DFT results

With GGA-PBEsol, we obtain for face-centered cubic platinum (under biaxial strain of +0.5% in the (110) plane) an electron-phonon coupling strength λ of 0.539 and an electron mean free path at room temperature of 5.853 nm. In experiments on unstrained Pt (Fm-3m), the electron–phonon coupling constant is 0.6 (empirical, from tunnelling, Tc and specific heat).
Calculations on La2Cu3Ge (space group Pmm2) (constrained to the La2Zn3Ge lattice) with r²SCAN yield an electron-phonon coupling strength λ of 0.541 and an electron mean free path at room temperature of 4.103 nm.
Calculations on Y2NiZn (space group Fm-3m) with r²SCAN yield an electron-phonon coupling strength λ of 0.412 and an electron mean free path at room temperature of 5.150 nm.
With GGA-PBEsol, we obtain for Zr2LiS4 (space group P2/m) an electron-phonon coupling strength λ of 0.453 and an electron mean free path at room temperature of 3.828 nm.
With r²SCAN, we obtain for MgYPdAg (space group F-43m) an electron-phonon coupling strength λ of 0.801 and an electron mean free path at room temperature of 4.396 nm.
With GGA-PBEsol, we obtain for TiMo2Si6 (space group C222) an electron-phonon coupling strength λ of 0.356 and an electron mean free path at room temperature of 5.434 nm.
Calculations on Sc3ZrN4 (space group Cmmm) (constrained to the Sc3TiN4 lattice) with r²SCAN yield an electron-phonon coupling strength λ of 0.260 and an electron mean free path at room temperature of 20.16 nm.
Calculations on GaAl2N2P (space group P3m1) (uniaxial [11-20] strain of -0.75%) with GGA-PBEsol yield an electron-phonon coupling strength λ of 0.286 and an electron mean free path at room temperature of 15.05 nm.